Calculated properties

[r2SCAN] InGaZnO4 in a low-density amorphous state at 4.75 g/cm³, Zn atom (bonded to 4 O at 1.89 to 2.09 Å), defect-free, melt-quenched sample 8 (remark: such values missed their lab check; a learned potential made the glass): quadrupole coupling C_Q of ⁶⁷Zn = 25.5 MHz, field-gradient asymmetry η = 0.39